DFT results

Sr2AlNbO6 [Fm-3m], Ta substituting for Sr, 1 in 8 by DFT-PBEsol -> net spin magnetic moment per cell 1 Bohr magnetons, maximum local spin moment 0.329 Bohr magnetons
Rh₂LaB₂N [I4/mmm], (100) surface plane, 5.8 Å thick film by r2SCAN+rVV10 -> work function φ 3.93 eV